With mBEEF, we obtain for Va_B[0] in MgB2GeO6 [R-3] (40-atom supercell, referenced to the pure elements) (remark: doubtful: it includes the strain energy of another functional's geometry) an E_f of 10.3 eV.

With HSE06, we obtain for Va_Ti[0] in Ti2AlC [R-3m] (28-atom supercell, referenced to the pure elements) (remark: doubtful: it includes the strain energy of another functional's geometry) an E_f of 5.4 eV.

With HSE06, we obtain for Va_Ge[0] (site 3 of 5) in ordered Sn0.25Ge0.625Si0.125 [Pmm2] (32-atom supercell, referenced to the pure elements) (remark: doubtful: it includes the strain energy of another functional's geometry) an E_f of 2.9 eV.

With PBEsol, we obtain for Va_Fe[0] in ScRuFe2C [P4/mmm] (30-atom supercell, referenced to the pure elements) an E_f of 1.2 eV.

Calculations on Va_O[0] (4-fold site) in Sr2CrTaO6 [I4/m] (30-atom supercell, referenced to the pure elements) with PBEsol (remark: not the ground state) yield an E_f of 5.8 eV.

Calculations on Ag_Al[0] (site 3 of 3) in YAg7Al5 [C2] (26-atom supercell, referenced to the pure elements) with HSE06 (remark: doubtful: it includes the strain energy of another functional's geometry) yield an E_f of 0.4 eV.

With BLYP, we obtain for Al_In[0] (site 4 of 4) in ScIn4AlN6 [C2] (36-atom supercell, referenced to the pure elements) (remark: doubtful: it includes the strain energy of another functional's geometry) an E_f of -3.7 eV.

Calculations on a neutral O vacancy (site 3 of 8) in Mg3CdZn4O8 [P3m1] (48-atom cell, from the pure elements) with SevenNet-0 (machine-learned potential) yield an E_f of 2.1 eV.